Computed values

[r²SCAN] Hf3VMn8 in Cm: Hf 5d PDOS per atom integrated over occupied states = 3.3, Hf 5d-band center vs. E_F (occupied states) = -2.08 eV, V 3d PDOS per atom integrated over occupied states = 3.8, V 3d-band center vs. E_F (occupied states) = -1.59 eV, Mn 3d PDOS per atom integrated over occupied states = 5.7, Mn 3d-band center vs. E_F (occupied states) = -2.84 eV
[r²SCAN] LaCu3Si in Cmcm: ω_p = 3.56 eV, v_F,rms = 4.41 ×10⁵ m/s, interconnect figure of merit ρλ = 18.3 ×10⁻¹⁶ Ω m², minimum unscreened plasma frequency = 3.30 eV, maximum plasma frequency = 3.70 eV, ρ_0λ along the best axis = 16.9 ×10⁻¹⁶ Ω m²
[r²SCAN] orthorhombic PtRh₂V₃ in Imma: ω_p = 4.36 eV, v_F,rms = 3.56 ×10⁵ m/s, interconnect figure of merit ρλ = 10.3 ×10⁻¹⁶ Ω m², minimum unscreened plasma frequency = 3.81 eV, maximum plasma frequency = 5.01 eV, ρ_0λ along the best axis = 7.77 ×10⁻¹⁶ Ω m²
[r²SCAN] tetragonal AlGa₂Mg in P4/mmm: imaginary part of the interband dielectric function at 3 eV = 8.0, imaginary part of the interband dielectric function at 5 eV = 1.7
[r²SCAN] tetragonal AgAl₂MgZn in I4mm: mean Bader effective charge Q_B of Mg = 1.57 e, mean Bader effective charge Q_B of Ag = -1.70 e, mean Bader effective charge Q_B of Zn = -1.33 e, mean Bader effective charge Q_B of Al = 0.73 e
[r²SCAN] trigonal GaO₃Si in P3̄1m: ratio of bulk to shear moduli (K/G) = 1.99, longitudinal sound velocity = 7.90 km/s, transverse sound velocity = 4.33 km/s, average acoustic velocity = 4.83 km/s, characteristic Debye temperature Θ = 639 K, glass limit of κ_lat = 1.8 W/(m·K)
[r²SCAN] Chevrel-phase MgMo₃Se₄ in P1̄: mean Mg Bader volume = 6.2 Å³, mean Mo Bader volume = 14.3 Å³, mean Se Bader volume = 29.5 Å³
[r²SCAN] monoclinic calcium metagermanate in C2/c: electron density-of-states effective mass = 0.45 m_e, N_c at 300 K = 7.5e+18 cm⁻³, spacing of the two lowest CBs = 1.49 eV, m_h* = 3.2 m_e, density of states effective mass of holes = 3.9 m_e, N_V (300 K) = 1.9e+20 cm⁻³
[r²SCAN] monoclinic Au₅Ni₂Pd₅ in C2/m: Ni–Au nearest-neighbor distance = 2.65 Å, Ni–Pd nearest-neighbor distance = 2.66 Å, Pd–Au nearest-neighbor distance = 2.73 Å, Pd–Pd nearest-neighbor distance = 2.73 Å
[r2SCAN+rVV10] triclinic C₂₄H₃₀Ho₂O₁₈P₆ in P1̄: Ho 5d PDOS per atom integrated over occupied states = 1.1, DOS-weighted average of E − E_VBM over occupied Ho 5d states = -4.38 eV, H 1s PDOS per atom integrated over occupied states = 0.6, DOS-weighted average of E − E_VBM over occupied H 1s states = -5.74 eV, C 2p PDOS per atom integrated over occupied states = 3.0, DOS-weighted average of E − E_VBM over occupied C 2p states = -4.47 eV
[r²SCAN] hexagonal Al₃La₃RuSi₂ in P6̄2m: La 5d projected DOS at the Fermi level (states/eV per La atom) = 0.68, La 4f projected DOS at the Fermi level (states/eV per La atom) = 0.051, Ru 4d projected DOS at the Fermi level (states/eV per Ru atom) = 0.66, Al 3p projected DOS at the Fermi level (states/eV per Al atom) = 0.30, Si 3p projected DOS at the Fermi level (states/eV per Si atom) = 0.13
[r²SCAN] tetragonal Al₂Ga₉Zn in P4/mmm: Zn 3d PDOS per atom integrated over occupied states = 9.9, Zn 3d-band center vs. E_F (occupied states) = -7.76 eV, Ga 4s PDOS per atom integrated over occupied states = 1.2, Ga 4s-band center vs. E_F (occupied states) = -5.45 eV, Ga 4p PDOS per atom integrated over occupied states = 1.9, Ga 4p-band center vs. E_F (occupied states) = -4.40 eV
[r²SCAN] monoclinic HfO₆RaSrZr in P2₁/m: mean Ra Bader volume = 24.6 Å³, mean Sr Bader volume = 17.0 Å³, mean Hf Bader volume = 9.8 Å³, mean Zr Bader volume = 9.9 Å³, mean O Bader volume = 14.0 Å³
[HSE06] rhombohedral Ba₄O₁₂Re₂Rh in R3m: calculated band gap = 0.73 eV
[r²SCAN] CuNb4S8 in P63/mmc: formation enthalpy = -1.17 eV/atom
[r²SCAN] monoclinic AlGa₃Rh₂Sc₂ in Cm: imaginary part of the interband dielectric function at 3 eV = 13, imaginary part of the interband dielectric function at 5 eV = 8.7
[r²SCAN] orthorhombic AlGe₂Sc₃ in Immm: imaginary part of the interband dielectric function at 3 eV = 14, imaginary part of the interband dielectric function at 5 eV = 10
[r²SCAN] orthorhombic IrSe₃Y₄ in Cmmm: magnetic moment per atom = 0.00 Bohr magnetons per atom
[r2SCAN+SOC] hexagonal BaPtS₃ in P6₃/mmc: spin splitting ΔE_VB = 0.00 meV, valence-band linear Rashba/Dresselhaus spin-splitting coefficient = 0.00 eV Å, CB spin splitting = 0.00 meV, conduction-band spin-splitting coefficient α = 0.00 eV Å
[HSE06] tetragonal FLaSe₂Sr in P4/nmm: calculated minimum direct energy gap = 0.75 eV, bandgap calculated with spin–orbit coupling (SOC) = 0.62 eV, calculated direct band gap with SOC = 0.62 eV
[r²SCAN] hexagonal BaPt₄Zn₆ in P6̄m2: Ba 5p PDOS per atom integrated over occupied states = 6.0, Ba 5p-band center vs. E_F (occupied states) = -12.94 eV, Pt 5d PDOS per atom integrated over occupied states = 9.4, Pt 5d-band center vs. E_F (occupied states) = -3.07 eV, Zn 3d PDOS per atom integrated over occupied states = 10, Zn 3d-band center vs. E_F (occupied states) = -7.19 eV
[r²SCAN] tetragonal americium(III) arsenate in I4₁/a: electron density-of-states effective mass = 11 m_e, N_c at 300 K = 8.8e+20 cm⁻³, spacing of the two lowest conduction bands in the spin channel of the CBM = 2.09 eV, density of states effective mass of holes = 41 m_e, N_V (300 K) = 6.5e+21 cm⁻³, separation of the two highest valence bands in the VBM spin channel = 0.00 eV
[r²SCAN] Mn4ZnC2P in P-6m2: mean Bader effective charge Q_B of Mn = 0.92 e, mean Bader effective charge Q_B of Zn = -0.19 e, mean Bader effective charge Q_B of C = -1.37 e, mean Bader effective charge Q_B of P = -0.73 e
[r2SCAN shifted to the HSE06 gap] monoclinic ClKO₂S in P2₁: RI (long-wavelength limit) = 1.65, clamped-ion dielectric permittivity ε(∞) = 2.73, refractive index at 589 nm = 1.70, static electronic birefringence = 0.213, birefringence (λ = 589 nm) = 0.256, V-number = 20